DFT results

Task: estimate the MACE-MPA-0 (machine-learned potential) result for TiTaFeRh (F-43m, #216).
Answer: enthalpy of formation -0.37 eV per atom

Task: estimate the MVS result for L12 PtNi3 (+3.6% [110]/[001] shear strain).
Answer: optical reflectance for 589 nm light 69.17 %, RI at 589 nm 2.512, optical extinction coefficient at a wavelength of 589 nm 4.501, RI at 193 nm 1.269 and optical extinction coefficient at a wavelength of 193 nm 1.637

Q: What does WC give for In2Ga2N3As (Pm, #6)?
A: The electronic DOS in a window of about ±0.2 eV centered on the Fermi energy is 0.106 states/eV per atom.

Task: estimate the DFT-PBEsol result for MgAg2SiTe4 (I-42m, #121).
Answer: enthalpy of formation -0.22 eV per atom

Q: What does DFT (r2SCAN) give for Pt2ZnSi2 (C2/m, #12)?
A: The theoretical E_gap is 0.00 eV.

Task: estimate the PET-OMAD-S (machine-learned potential) result for Al5GaNP3As2 (Pm, #6).
Answer: Debye temperature from elastic constants 425.5 K

Q: What does DFT-PBEsol give for Mg2CdZnO4 (Pm, #6) (ε_[100] = -0.8%, uniaxial)?
A: The minimum optical phonon frequency ω_min at the Γ point (imaginary modes negative) is 71.96 cm^-1, the one-third of the trace of the high-frequency dielectric tensor is 4.055 and the long-wavelength refractive index n_∞ averaged over polarisation directions is 2.014.

Task: estimate the hybrid DFT (HSE06) result for CrRu2MgZn (Pmmn) (+2.25% biaxial strain in the (100) plane).
Answer: electronic DOS in a window of about ±0.4 eV centered on the Fermi energy 0.303 states/eV per atom, total energy per atom referenced to zero strain 7.970 meV atom⁻¹ and mean in-plane stress σ_∥ (positive = tensile) 4.237 GPa